DFT results

a-SiO₂ with CH₃ bonded to surface Si at 4.1 groups/nm², adsorbed atomic O, at a coverage of 0.69/nm²
functional: r²SCAN on r²SCAN+rVV10 geometries
remark: one small patch, and a learned potential made the glass; at best metastable, as a reacted form is lower; a bond of the surface opens
shift of the vacuum level by the adsorbate (relative to the adsorbate-free surface): 0.08 eV

pristine α-Al₂O₃(0001), intact adsorbed ClF3, at a coverage of 0.73/nm²
functional: r²SCAN on r²SCAN+rVV10 geometries
remark: at best metastable, as a reacted form is lower
shift of the vacuum level by the adsorbate (relative to the adsorbate-free surface): -0.35 eV

pristine (-111) facet of m-HfO₂, intact adsorbed HBr, at a coverage of 0.76/nm²
functional: r²SCAN on r²SCAN+rVV10 geometries
remark: at best metastable, as a reacted form is lower
shift of the vacuum level by the adsorbate (relative to the adsorbate-free surface): -0.33 eV

dimerized Si(100) (2×1) with a monolayer of F, one on each dimer atom, reacted BCl3 (split into BCl2F (with F from the slab, with no bond to the surface) and Cl (on Si)), at a coverage of 0.85/nm²
functional: r²SCAN on r²SCAN+rVV10 geometries
remark: other products may be lower
shift of the vacuum level by the adsorbate (relative to the adsorbate-free surface): -0.15 eV

(0001)-oriented β-Si₃N₄ with surface concentrations of 6.0 × 10¹⁴ NH₂/cm² and 6.0 × 10¹⁴ NH/cm², adsorbed product of the step N-SiHCl2* + NH3 → N-SiHCl(NH2)* + HCl (earlier: SiHCl3 binds at N-H and loses Cl as HCl), at a coverage of 0.67/nm²
functional: r²SCAN on r²SCAN+rVV10 geometries
remark: the product may have lower forms
shift of the vacuum level by the adsorbate (relative to the adsorbate-free surface): 0.28 eV

pristine (-111) facet of m-ZrO₂, reacted SiHCl3 (split into Cl2HSi (on O and Zr) and Cl (on Zr)), at a coverage of 0.75/nm²
functional: r²SCAN on r²SCAN+rVV10 geometries
remark: other products may be lower
shift of the vacuum level by the adsorbate (relative to the adsorbate-free surface): 0.01 eV

bare a-InGaZnO₄ surface, intact adsorbed AlMe3, at a coverage of 0.86/nm²
functional: r²SCAN on r²SCAN+rVV10 geometries
remark: one small patch, and a learned potential made the glass; at best metastable, as a reacted form is lower
shift of the vacuum level by the adsorbate (relative to the adsorbate-free surface): -0.40 eV